{"compound": "La3Al3N2O6", "space_group": "Cm", "system": "-1.5% axial strain in the [010] direction", "method": "PBEsol", "longest distance from La to its first shell of neighbours [Å]": 2.678, "mean transverse strain [%]": 0.429}
{"compound": "LaMnO3", "space_group": "Pnma", "method": "r2SCAN", "longest distance from La to its first shell of neighbours [Å]": 2.800}